## MnB2 [P6/mmm], H_i (q = 0), 24-atom simulation cell, B-rich chemical potentials
SevenNet-l3i5 (machine-learned potential) results
ΔE_f: 0.9 eV

## Lu2PBi [R-3m], (11-20)-oriented surface, d_slab = 6.0 Å
PBE results
electronic DOS in a window of about ±0.2 eV centered on the Fermi energy: 0.543 states/eV per atom

## ordered Cs0.5Li1.5S [P-3m1], P_S, substituted fraction x = 1/12
r2SCAN results
mean distance between the dopant and its 3 nearest neighbours: 2.384 Å

## TiNiSi2 [Pmn21], (100)-oriented surface, d_slab = 3.8 Å
PBEsol results
specific surface energy: 1.7 J/m2

## TiW [Pm-3m]
PBEsol results
remark: doubtful
mixing enthalpy (reference states: W and Ti, both in space group Im-3m): 23.14 meV atom⁻¹

## CoNi2Si6 [Immm]
r2SCAN results
lattice constant a: 3.779 Å
b lattice parameter: 5.334 Å
c lattice constant: 11.34 Å
density: 5.008 g/cm^3
mean NN distance: 2.301 Å
minimum atomic pair distance r_min: 2.293 Å

## 2H-WTe2 [P63/mmc], sheet, 4 layers
HSE06@PBE results
calculated minimum direct band gap: 1.556 eV

## R8 Si
HSEsol results
remark: doubtful: the gap is so narrow that the bands may be crossed or inverted
calculated energy band gap: 0.1 eV
measured: Si (diamond, Fd-3m): band gap = 1.17 eV

## Au2Ag, (0001) film, about 14 Å thick ({111} on the underlying cubic axes), with Ni for the outermost Au
LDA results
electron work function: 4.7 eV

## Al7P3As4 [C2], Ge_Al (site 2 of 4), substituted fraction x = 1/14
HSE06 results
calculated largest gap near E_F: 1.732 eV
calculated E_gap (HOMO-LUMO): 0.000 eV

## Cd2Sb2Te5 [P-3m1], Te_i (q = 0), 36 atoms per supercell
PBE+D3(BJ) results
max. displacement of host atoms: 1.108 Å

## C [Fd-3m], (111)-oriented surface, hydrogen-terminated film, 12.3 Å thick
HSE06@PBE results
electron affinity: 0.7 eV